DFT results

Li4GeIrO6 [C2] by r2SCAN meta-GGA -> mean Ir spin magnetic moment including the spin polarization it induces 1 Bohr magnetons
Na2MnGeF6 [R3] by r2SCAN+U -> mean Mn spin magnetic moment including the spin polarization it induces 5 Bohr magnetons
Na2VO(P2O7) [P4bm] by r2SCAN+U -> mean V spin magnetic moment including the spin polarization it induces 1 Bohr magnetons
ScSnMoO6 [P42nm] by r2SCAN+U -> mean Mo spin magnetic moment including the spin polarization it induces 1 Bohr magnetons